At the PBEsol level, Si: silicon with 3 N added, in charge state +1, structure 8815fb shows an energy from the start of -0.79 eV.